Calculated properties

compound, case, functional, remark, result
gas-phase dissociative electron attachment e⁻ + CH2(SiMe3)2 → CH2SiMe3 + SiMe3⁻, parent molecule: bis(trimethylsilyl)methane, ωB97M-V//ωB97X-D3(BJ), not checked against measurements, thermodynamic energy threshold E_thr at 0 K 3.11 eV
bare Cu(111) compared with AlN(0001) terminated on its top Al atoms by NH₂ (three sites in four) and NH₃ (one site in four), "initial uptake of HfCl4 after the inhibitor acetic acid (100 Pa; a full layer wherever it stays), precursor partial pressure 10 Pa", transition-state theory on r2SCAN+rVV10 (no better than guessing on published processes), "this method missed its lab check on sticking probabilities; first steps on ideal surfaces, not a film's selectivity; this approach missed its lab check on selectivity; uptake on Cu(111) is rough", log10 of the Cu(111)/AlN uptake rate ratio at 150 °C 0.0; log10 of the Cu(111)/AlN uptake rate ratio at 250 °C 0.0; log10 of the Cu(111)/AlN uptake rate ratio at 350 °C 0.2
amorphous oxide with a metal composition of In:Ga:Zn = 4:1:1, "In atom (bonded to 5 O; 3.71 Å from the defect) at interstitial H (charge -1; as a hydroxyl; nearest metals Zn at 2.2 Å, In at 2.4 Å, In at 2.6 Å, Ga at 2.7 Å and Zn at 3.2 Å)", HSE06 on r2SCAN geometries, "such values missed their lab check, which had only other elements; a learned potential made the glass; the structure isn't a minimum in HSE06; metals trap two of the electrons, and in HSE06 such forms are almost never as stable as charge +1; includes a lasting rearrangement of the glass", ¹¹⁵In nuclear quadrupole coupling constant (C_Q) -72 MHz
homogeneous gas reaction in which MoO₂Br₂ and BCl₃ swap ligands to yield MoO₂BrCl and BBrCl₂, -, PW6B95-D3(BJ)//ωB97X-D3(BJ), not checked against measurements, heat of reaction ΔH at 298 K 17.5 kJ/mol
gaseous CoCp(NH3)⁺, cation of: ammine(cyclopentadienyl)cobalt, ωB97M-V//ωB97X-D3(BJ), -, ground-state 2S + 1 value 4
α-cristobalite SiO₂(101) slab terminated by single silanols at a coverage of 4.9 nm⁻², "reaction O-[C3H9Si]* + Ru(EtCp)2 → O-Ru(EtCp)* + [C3H9Si]EtCp (Ru(EtCp)2 = bis(ethylcyclopentadienyl)ruthenium) at a full inhibitor layer of (dimethylamino)trimethylsilane (bound by SiMe3(NMe2) + H* → SiC3H9* + C2H7N; 2.5 per nm²), 1.63 nm² slab cell, gas phase at 10 Pa", transition-state theory on HSE06-D3(BJ)//r2SCAN+rVV10, "not checked against measurements; from a constrained structure, not a true saddle; with estimated vibrations", "log k (base 10, k in s⁻¹) for the surface reaction from the adsorbed state at 250 °C -41.0"
Si, "carbon–antimony defect pair (CSi–SbSi), charge -1, Cs but nearly C3v symmetry, local vibrational mode: the highest of 2", r2SCAN meta-GGA, -, harmonic isotopic shift Δν relative to ¹²C on ¹³C labeling of the defect's C atom -24.5 cm⁻¹
Ta_W point defect in suspended monolayer 2H-WTe₂, -, HSE06 hybrid DFT, depends on the cell's size; such values missed their lab check, (+/0) CTL above the VBM -0.17 eV; (+/0) CTL below the CBM 1.70 eV; defect level ε(+1/0) with respect to the vacuum level -5.17 eV